KNaP3 (space group Fmmm) by DFT (r2SCAN) => electron density of states mass 0.52 m_e, effective density of conduction states at 300 K 9.4e+18 per cm³, distance to the next conduction band 0.30 eV, hole mass 0.60 m_e, hole density of states mass 0.98 m_e, effective density of valence states at 300 K 2.4e+19 per cm³
LaPdIn2 (space group Cmcm) by DFT (r2SCAN) => formation energy -0.8 eV/atom